| formula | symmetry | method | E_form [eV atom⁻¹] |
|---|---|---|---|
| ordered LiCl₀.₅I₀.₂₅Br₀.₂₅ | I-4 | HSE | -1.75 |